Compound	Space group	Method	Mean imaginary dielectric constant ε₂ due to interband transitions at wavelengths of 800 to 2500 nm
Mg₂TiRh₃	P4/mmm, tetragonal	r²SCAN	39
Ti₄IrIn	C2/m, monoclinic	r²SCAN	40
CaPd₁₂Bi₃	P4/mmm, tetragonal	r²SCAN	45
NbRh₅Ga₄	P4/mmm, tetragonal	r²SCAN	28